First-principles data

NiBeSi (Cmce) was studied in r2SCAN, where its compression modulus equals 143 GPa.
Within r2SCAN+U, La2NiO5 (Cccm, no. 66) is found to have a largest atom-resolved magnetic moment of 0.93 μ_B, a μ_0M of 0.11 T, a magnitude of the spin polarisation of the Fermi-level density of states of 41 % and an E(lowest non-FM order) − E(FM) of 7 meV per magnetic atom.
Within r2SCAN, Al2Au3Ga4 (101) (Immm, no. 71) is found to have a workfunction of 4.44 eV.
Within r2SCAN, N5Ni2Th7 (111) (Cmmm, no. 65) (spin polarization neglected) is found to have a specific surface energy of 1.18 J/m2.
Within r2SCAN+rVV10, GaNi2S4Si (I-4, no. 82) is found to have a formation energy of -0.51 eV per atom.
F8PdZr (P2_1, no. 4) was studied in r2SCAN+rVV10, where its net magnetic moment μ equals 0.00 Bohr magnetons per atom.
Within r2SCAN+U+rVV10, CoF6Ru (P-1, no. 2) is found to have a compression modulus of 46 GPa.
Ag2GaZr (Cmcm, no. 63) (spin polarization neglected) was studied in r2SCAN, where its theoretical density equals 8.36 g/cm³, its cohesive energy E_c equals 3.82 eV per atom and its DOS(E_F) equals 0.392 per eV per atom.
BaCr2S5Sn (I4/mmm, no. 139) was studied in r2SCAN, where its formation energy equals -1.03 eV per atom.
HoNiPb5 (Cmcm, no. 63) was studied in r2SCAN, where its atomic volume equals 27.2 Å³ per atom.
Ni2O12Te3Y2 (C2/m, no. 12) was studied in r2SCAN+U, where its formation energy equals -1.79 eV per atom.
defect chalcopyrite Ga2HgSe4 (I-4, no. 82) was studied in DD-r2SCANH with spin-orbit coupling, where its difference between the lowest direct and fundamental band gaps (E_dir − E_g) in DD-r2SCANH equals 0.00 eV.
Within r2SCAN, Fe6La4O15 (Cm, no. 8) is found to have a largest atom-resolved magnetic moment of 3.66 μ_B and an E(lowest non-FM order) − E(FM) of -205 meV per magnetic atom.
Within r2SCAN+rVV10, RaTe3 (P4_2/ncm, no. 138) is found to have a rigidity modulus of 11 GPa and a modulus of elasticity of 29 GPa.
Within r2SCAN, BMn2Tc (Cmcm, no. 63) is found to have a theoretical density of 8.22 g/cm³, a cohesive energy E_c of 5.01 eV per atom and a DOS(E_F) of 0.301 per eV per atom.
InNSc (P4/nmm, no. 129) was studied in r2SCAN+rVV10, where its formation energy equals -1.28 eV per atom.
LiZr2S3 (P6322) was studied in r2SCAN, where its theoretical density equals 4.56 g/cm³, its signed distance to the hull of all other phases (positive above) equals 20 meV/atom, its cohesive energy E_c equals 5.41 eV per atom and its DOS(E_F) equals 0.06 per eV per atom.
Within r2SCAN+rVV10, Se4SiZr (P2_1/c, no. 14) is found to have a calculated minimum direct energy gap of 0.67 eV.
Within r2SCAN, As5Cr3HfSc (R3m, no. 160) (remark: the magnetic order is undecided) is found to have a largest atom-resolved magnetic moment of 2.97 μ_B, a μ_0M of 0.21 T, a magnitude of the spin polarisation of the Fermi-level density of states of 32 % and an E(lowest non-FM order) − E(FM) of -57 meV per magnetic atom.
alpha-PbO2-type CaCl2 was studied in HSE06, where its calculated bandgap equals 7.11 eV. Measurements on CaCl2 (Pnnm) find a band gap of 10.5 eV (single crystal, XPS and quantum yield).
Within r2SCAN, AlCrN4Zn3 (Pmn2_1, no. 31) is found to have an atomic volume of 11.7 Å³ per atom.
Within r2SCAN, VMo2MnB8 (R3m) is found to have a rigidity modulus of 216 GPa and a modulus of elasticity of 513 GPa.
CsFMoO3 (211) (I-42m, no. 121) was studied in r2SCAN+rVV10, where its specific surface energy equals 0.48 J/m2.
AsGeSe (P-3m1, no. 164) (start: HSE06) was studied in G₀W₀@HSE06 with spin-orbit coupling, where its G0W0 class margin equals 0.34 eV and its E_inv (G0W0, negative for inverted bands) equals 0.34 eV.